First-principles data

## Rb5Se3 (I4/m, tetragonal)
r2SCAN+rVV10 results
nearest neighbours (Se–Se): 2.42 Å
nearest neighbours (Rb–Rb): 3.15 Å
nearest neighbours (Rb–Se): 3.34 Å

## CaB4S7 (Pmn21, orthorhombic)
DFT-r2SCAN results
elastic constant (C44): 43.5 GPa
elastic constant (C55): 42.6 GPa
elastic constant (C66): 41.9 GPa

## C20H16FeN6O10 (P-1)
r2SCAN+rVV10 results
energy above hull: 173 meV/atom
cohesive energy: 5.23 eV/atom
density: 1.88 g/cm³

## Sc5ZrPt4 (P4/mmm)
DFT-r2SCAN results
interband ε2 (3 eV): 4.8
interband ε2 (5 eV): 17

## Th2CuSi3 (P-6m2)
DFT-r2SCAN results
interband ε2 (3 eV): 14
interband ε2 (5 eV): 9.6

## Cs2SrAs2O7 (C2/c)
DFT-r2SCAN results
energy of formation: -2.06 eV/atom

## KMnP (P4/nmm, tetragonal)
r2SCAN+rVV10 results
energy of formation: -0.70 eV/atom

## KIn3Cl4 (P2/c, monoclinic)
r2SCAN+rVV10 results
electrons per atom (filled shells, K 3p): 6.0
band centre from the valence band top (filled shells, K 3p): -13.25 eV
electrons per atom (filled shells, In 5s): 1.8
band centre from the valence band top (filled shells, In 5s): -2.69 eV
electrons per atom (filled shells, In 5p): 0.9
electrons per atom (filled shells, Cl 3p): 5.5